Calculated properties

Q: What does HSE give for the (110) facet of LiGaO2 [I-42d, no. 122] (9.5 Å film)?
A: The ionization potential (IP) is 7.30 eV.

Q: What does HSE give for the (010) facet of CsRbPdSe2 [Imm2, no. 44] (7.6 Å film)?
A: The ionization potential (IP) is 4.33 eV.

Q: What does HSE give for the (11-20) facet of InAl3As3Sb [P3m1, no. 156] (6.2 Å film)?
A: The ionization potential (IP) is 5.59 eV.

Q: What does optB86b-vdW give for a (110) film of TiNiGe (about 8 Å thick (on the ordered crystal's own axes), with Si for the outermost Ge)?
A: The ionization potential (IP) is 4.19 eV.

Q: What does GGA-PBEsol give for the (010) facet of Be2CdSe3 [Fdd2, no. 43] (11.6 Å film)?
A: The ionization potential (IP) is 5.71 eV.

Task: estimate the r²SCAN result for a (100) thin film of BeTl2SiTe4 (about 8 Å thick (on the ordered crystal's own axes)).
Answer: ionization potential (IP) 5.51 eV

Task: estimate the r²SCAN result for the (10-10) surface of CsMnBr3 [P63/mmc] (13.1 Å film) (remark: not the ground state).
Answer: ionization potential (IP) 5.03 eV

Q: What does DFT-LDA give for an atomically thin sheet of Mo2S3Se [Pmc2_1, no. 26] (4 layers) (remark: doubtful)?
A: The ionization potential (IP) is 5.97 eV.

Q: What does HSE06+D3 give for an atomically thin sheet of YHBrI [P-3m1, no. 164] (3 layers) (remark: doubtful)?
A: The ionization potential (IP) is 6.61 eV.

Task: estimate the mBEEF result for a sheet of ScSbSe2Te [Cm] (2 layers) (remark: doubtful).
Answer: ionization potential (IP) 4.91 eV

Q: What does SG4 give for an atomically thin sheet of In2GaTeSe2 [Cm, no. 8] (2 layers) (remark: doubtful)?
A: The ionization potential (IP) is 4.98 eV.

Task: estimate the DFT-LDA result for an atomically thin sheet of HfZrS2Se2 [P2_1/m, no. 11] (2 layers).
Answer: ionization potential (IP) 6.03 eV

Q: What does MVS give for the (001) facet of GaP [P4_2/mnm, no. 136] (7.7 Å film)?
A: The ionization potential (IP) is 6.03 eV.
As measured, GaP (F-43m) has an ionisation energy of 5.86 eV.

Task: estimate the GGA-PBEsol result for the (100) facet of Mg2AgAlS4 [I-42m, no. 121] (14.2 Å film).
Answer: ionization potential (IP) 6.30 eV

Q: What does r²SCAN give for a sheet of Pt4S3Se5 (remark: doubtful)?
A: The ionization potential (IP) is 6.03 eV.

Q: What does HSE give for the (11-20) facet of Al4AsSb3 [P3m1, no. 156] (6.4 Å film)?
A: The ionization potential (IP) is 5.51 eV.